2H-vanadium ditelluride [P6_3/mmc] by r²SCAN+D3(BJ) (remark: without LO-TO splitting) → highest zone-center phonon 301 cm-1
HfSn2Se6 [R-3], ε_[11-20] = +2.4%, uniaxial by rVV10 (remark: without LO-TO splitting) → highest zone-center phonon 205 cm-1